compound; symmetry; method; result
Sc6Fe2Tl; Immm; r2SCAN; formation energy -0.14 eV per atom
BiAl16Sb15O48; R3, no. 146; HSE06; theoretical bandgap 3.85 eV